DFT results

Calculations on diffusion of Cu along the boundary of a Σ7 (321)[-111] symmetric tilt bicrystal of fcc Au with PBEsol (remark: the same calculation in r2SCAN missed its lab check) yield an E_m of the substitutional Cu–Au vacancy pair along [-111] of 0.52 eV and an E_m of the substitutional Cu–Au vacancy pair along [1-45] of 0.59 eV.